Calculated properties

Q: What does PBE give for AuGaAl (#216)?
A: The bulk modulus is 88 GPa.